DFT results

scandium platinum germanide (Sc2PtGe) in P21/m, #11 (species: CH4 H2) was studied in r²SCAN, where its energy given off on taking up CH4 equals 1.37 eV per molecule, its mass that the first step takes up as CH4 equals 1.5 %, its energy given off on taking up H2 equals 1.13 eV per molecule and its mass that the first step takes up as H2 equals 0.56 %.